DFT results

At the RPBE//r2SCAN+rVV10 level, the reaction O(surface) + Cl2(g) → 2 Cl(surface) + 1/2 O2(g) on restructured clean m-HfO2(001) after substituting 2 Cl for each of 2.8 O atoms per nm² (1.05 nm² slab cell) (remark: not checked against measurements; a rebuilt layer, which a real surface needn't reach) shows a mean energy change of the reaction on going from zero to this coverage of -0.53 eV.